First-principles data

## cubic VN (Fm3̄m, #225), in tension along [110], other stresses relaxed
PBEsol results
remark: not checked against measurements; in r2SCAN the structure is unstable, or nearly so, even before it's strained; earlier instabilities weren't tested
nominal tensile strain at the stress maximum: 37.5 %